H-terminated Si0.5Ge0.5(100)-(2×1) (one H per dimer atom), recoil ejection of Si from the surface, kick along the outward normal to the Si atom, which has 3 Si-Ge and 1 Si-Si bonds to the surface and lies 2.69 Å below the highest atom, 1.22 nm² cell at 0 K, one trajectory after a recoil of 11.6 eV
functional: r2SCAN molecular dynamics
surface-normal KE of Si (t = 6.16 fs): 10.09 eV
surface-normal KE of Si (t = 13.05 fs): 7.50 eV
surface-normal KE of Si (t = 19.52 fs): 6.19 eV
surface-normal KE of Si (t = 27.62 fs): 5.46 eV
surface-normal KE of Si (t = 36.2 fs): 4.86 eV
surface-normal KE of Si (t = 45.46 fs): 3.95 eV